Simulation summary

formula & theory & volume per atom [Å^3/atom] \\
\hline
C14 Os$_2$Y & PBE & 18 \\